First-principles data

Compound & Symmetry & Theory & Result \\
\hline
CuIrNi$_{2}$ & P4/mmm, #123 & DFT-r2SCAN & abs(m$_{spin}$) on Ni (SOC) 0.63 Bohr magnetons; abs(m$_{spin}$) on Ir (SOC) 0.56 Bohr magnetons \\
YbKGeSe$_{4}$ & P2$_{1}$, #4 & r2SCAN+rVV10 & abs(m$_{spin}$) on Yb (SOC) 0.55 Bohr magnetons \\
CrVI4 & P-1 & r2SCAN+U+rVV10 & abs(m$_{spin}$) on Cr (SOC) 3.75 Bohr magnetons; abs(m$_{spin}$) on V (SOC) 2.68 Bohr magnetons \\
HfCr$_{2}$Tl$_{3}$S$_{6}$ & C2/m, #12 & DFT-r2SCAN & abs(m$_{spin}$) on Cr (SOC) 2.79 Bohr magnetons; spin contribution to the total magnetic moment with SOC 6.11 μB per formula unit \\
MnCa$_{2}$TlCl$_{8}$ & P2/m, #10 & r2SCAN+U+rVV10 & abs(m$_{spin}$) on Tl (SOC) 0.26 Bohr magnetons; abs(m$_{spin}$) on Mn (SOC) 4.49 Bohr magnetons \\
YbPd5Al2 & I4/mmm & DFT-r2SCAN & abs(m$_{spin}$) on Yb (SOC) 0.38 Bohr magnetons \\
AmCo$_{4}$O$_{8}$ & C2/m, #12 & r2SCAN+U & abs(m$_{spin}$) on Am (SOC) 4.65 Bohr magnetons; spin contribution to the total magnetic moment with SOC 4.86 μB per formula unit \\
LaFePoO6 & P-31c & r2SCAN+U & abs(m$_{spin}$) on Fe (SOC) 4.02 Bohr magnetons \\